{"formula": "Al2SnTe", "sg": "I-42d", "case": "neutral Al-on-Te antisite, 32-atom cell, from the pure elements", "xc": "HSE06", "remark": "doubtful: it includes the strain energy of another functional's geometry", "E_form [eV]": 3.44}
{"formula": "HfTaGe", "sg": "No. 129", "case": "(100) surface plane, 9.5 Å film", "xc": "r2SCAN+SOC", "work function Φ [eV]": 4.26}
{"formula": "MnAu6Ag2", "sg": "No. 12", "xc": "HSE06", "net spin moment [μ_B/atom]": 0.51}
{"formula": "K2NaH3Cl6", "sg": "No. 12", "xc": "TM", "remark": "doubtful", "harmonic mean of the directional hole effective masses [m_e]": 1.606}
{"formula": "VNbO4", "sg": "No. 60", "case": "(010) surface plane, 11.5 Å film", "xc": "WC", "near-Fermi-level density of states (DOS, window half-width ≈ 0.2 eV) [states/eV per atom]": 0.483, "spin polarisation near the Fermi level [%]": 99.79, "maximum atom-resolved spin moment [Bohr magnetons]": 1.790}
{"formula": "AgHg2InS4", "sg": "No. 121", "xc": "mBEEF", "V/N [Å^3/atom]": 25.6}
{"formula": "IrNi3Ge2", "sg": "No. 26", "case": "neutral V_Ge defect (next to 4 Ir and 5 Ni), 24-atom cell", "xc": "HSE06", "near-Fermi-level density of states (DOS, window half-width ≈ 0.4 eV) [states/eV per atom]": 0.399}
{"formula": "Ba2CN2Br2", "sg": "C2/m", "xc": "r2SCAN+SOC", "V/N [Å^3/atom]": 26.8}
{"formula": "ordered W0.25Mo0.75SSe", "sg": "No. 25", "case": "P_Se defect (next to 3 Mo), 1 in 8", "xc": "r2SCAN+rVV10", "theoretical largest eigenvalue gap in the neighborhood of the Fermi level [eV]": 0.516, "theoretical HOMO-LUMO energy gap ΔE_HL [eV]": 0.000}
{"formula": "Cs2VOF5", "sg": "I4mm", "case": "(100) surface, 9.3 Å film", "xc": "HSE06", "theoretical lowest direct band-gap energy E_dir [eV]": 4.579}
{"formula": "La3NTe3", "sg": "C2/m", "case": "O substituting for N, 1 in 4", "xc": "r2SCAN", "energy of substitution [eV]": -2.47}
{"formula": "SrRh2P2", "sg": "No. 139", "case": "As_P defect, 1 in 10", "xc": "r2SCAN", "energy of substitution [eV]": 0.36}